Formula & Symmetry & System & Method & Remark & Result \\
\hline
orthorhombic Mo2 V1 (010) surface & Cmcm, no. 63 & 13.0 Å thick & GGA-PBEsol & - & surface energy 3.2 J/m² \\
tetragonal C3 Si2 W1 (100) surface & I-4m2, no. 119 & 9.3 Å thick & GGA-PBEsol & - & density of states within about 0.2 eV of the Fermi level 0.314 states/eV per atom \\
Sc2SeS & R3m & neutral Sc vacancy (site 2 of 2), 52-atom cell & HSE & doubtful: the average over energy may be far from the value at the Fermi level itself, and can even change the other way & density of states within about 0.4 eV of the Fermi level 0.245 states/eV per atom \\
cubic Al1 Cr2 Fe1 (110) surface & F-43m, no. 216 & 8.0 Å thick & optB86b-vdW & doubtful & work function 4.9 eV \\